First-principles data

r²SCAN predicts that a neutral Mo_Ti center in cubic TiNbMo2 in Fm-3m (32-atom supercell) has a mean outward displacement of first-shell atoms from the defect site of -0.031 Å and a maximum displacement of a host atom from its unrelaxed position of 0.031 Å. r²SCAN predicts that a neutral v_Y center in tetragonal Mg2YPd3 in P4/mmm (24-atom supercell) has a mean outward displacement of first-shell atoms from the defect site of -0.008 Å and a maximum displacement of a host atom from its unrelaxed position of 0.138 Å. r²SCAN predicts that a neutral v_Rb center in cubic Rb2ScAgF6 in Fm-3m (30-atom supercell) has a mean outward displacement of first-shell atoms from the defect site of 0.108 Å and a maximum displacement of a host atom from its unrelaxed position of 0.178 Å. r²SCAN predicts that a neutral Pd-on-In antisite in Pd2Au3In3 in P31m (24-atom cell) has a mean outward displacement of first-shell atoms from the defect site of -0.050 Å and a maximum displacement of a host atom from its unrelaxed position of 0.170 Å. GGA-PBEsol predicts that a neutral v_Rb center in monoclinic Cs3RbHg2Sn2 in Pm (32-atom supercell) has a mean outward displacement of first-shell atoms from the defect site of -0.043 Å and a maximum displacement of a host atom from its unrelaxed position of 0.724 Å. r²SCAN gives a neutral v_Ca center (next to 3 Ca, 1 La and 12 Zn) in trigonal Ca3LaZn8 in P3 (36-atom supercell) a mean outward displacement of first-shell atoms from the defect site of -0.007 Å and a maximum displacement of a host atom from its unrelaxed position of 0.446 Å. GGA-PBEsol gives a neutral v_Cs center in orthorhombic CsNpAgS3 in Cmcm (36-atom supercell) (remark: doubtful: the result may have an error that comes from the set-up or the analysis) a mean outward displacement of first-shell atoms from the defect site of -0.010 Å. r²SCAN gives a neutral v_Al center in orthorhombic SrAl2S4 in Cccm (28-atom supercell) a mean outward displacement of first-shell atoms from the defect site of -0.134 Å and a maximum displacement of a host atom from its unrelaxed position of 0.654 Å. GGA-PBEsol gives a neutral v_Ga center in tetragonal Ti2Mn2Rh2GaAl in P-4m2 (32-atom supercell) a mean outward displacement of first-shell atoms from the defect site of -0.145 Å and a maximum displacement of a host atom from its unrelaxed position of 0.191 Å. r²SCAN predicts that neutral vanadium on the aluminum site (next to 6 Al, 3 V and 3 W) in trigonal V3WAl2C2 in P3m1 (32-atom supercell) has a mean outward displacement of first-shell atoms from the defect site of 0.001 Å and a maximum displacement of a host atom from its unrelaxed position of 0.024 Å. r²SCAN gives a neutral Pd vacancy (next to 3 As, 8 Pd and 2 Pt) in PtPd8As2 in P-1 (33-atom cell) a mean outward displacement of first-shell atoms from the defect site of -0.014 Å and a maximum displacement of a host atom from its unrelaxed position of 0.102 Å. r²SCAN gives a neutral v_Ti center in trigonal Ti6N in P-31m (28-atom supercell) a mean outward displacement of first-shell atoms from the defect site of 0.099 Å and a maximum displacement of a host atom from its unrelaxed position of 0.107 Å. r2SCAN+rVV10 predicts that a neutral Te-on-Se antisite (site 1 of 3) in W2Se3Te in P-6m2 (36-atom cell) has a mean outward displacement of first-shell atoms from the defect site of 0.075 Å and a maximum displacement of a host atom from its unrelaxed position of 0.089 Å. r²SCAN gives a neutral v_Cu center in triclinic AuCuNi3Sn2 in P1 (35-atom supercell) a mean outward displacement of first-shell atoms from the defect site of 0.002 Å and a maximum displacement of a host atom from its unrelaxed position of 0.088 Å. r²SCAN predicts that a neutral v_Co center in rhombohedral RuCo2PtAl4 in R-3m (32-atom supercell) has a mean outward displacement of first-shell atoms from the defect site of -0.055 Å and a maximum displacement of a host atom from its unrelaxed position of 0.076 Å. r2SCAN+D3(BJ) gives a neutral Zr-on-Hf antisite (site 2 of 4) in Hf4ZrS6Se4 in P3m1 (45-atom cell) a mean outward displacement of first-shell atoms from the defect site of 0.019 Å and a maximum displacement of a host atom from its unrelaxed position of 0.021 Å. r²SCAN predicts that a neutral v_Ta center (site 1 of 3) in tetragonal HfTa5C6 in P4/mmm (48-atom supercell) has a mean outward displacement of first-shell atoms from the defect site of 0.041 Å and a maximum displacement of a host atom from its unrelaxed position of 0.088 Å. r²SCAN predicts that a neutral P_B center (site 3 of 5) in rhombohedral B5N3P2 in R3m (40-atom supercell) (remark: doubtful: the result may have an error that comes from the set-up or the analysis) has a mean outward displacement of first-shell atoms from the defect site of 0.323 Å. r2SCAN+rVV10 gives a neutral Pt_Se center in trigonal HfPtS2Se2 in P-3m1 (24-atom supercell) a mean outward displacement of first-shell atoms from the defect site of -0.044 Å and a maximum displacement of a host atom from its unrelaxed position of 0.121 Å. r²SCAN gives a neutral Lu_Fe center (12-fold site) in hexagonal LuFe4B in P6/mmm (36-atom supercell) a mean outward displacement of first-shell atoms from the defect site of 0.112 Å and a maximum displacement of a host atom from its unrelaxed position of 0.252 Å. r²SCAN predicts that a neutral Ta vacancy in TiTa2AlC2 in P63/mmc (48-atom cell) has a mean outward displacement of first-shell atoms from the defect site of 0.009 Å and a maximum displacement of a host atom from its unrelaxed position of 0.082 Å. r²SCAN gives a neutral Fe_Mn center in tetragonal MnFeAl2 in I-4m2 (36-atom supercell) a mean outward displacement of first-shell atoms from the defect site of -0.008 Å and a maximum displacement of a host atom from its unrelaxed position of 0.035 Å. r²SCAN predicts that a neutral v_O center (site 3 of 8) in monoclinic Ag2Te3Mo3O16 in C2 (24-atom supercell) has a mean outward displacement of first-shell atoms from the defect site of 0.177 Å and a maximum displacement of a host atom from its unrelaxed position of 1.605 Å. r²SCAN gives a neutral v_Sn center in cubic Sr2InSn in Fm-3m (32-atom supercell) a mean outward displacement of first-shell atoms from the defect site of -0.001 Å and a maximum displacement of a host atom from its unrelaxed position of 0.047 Å.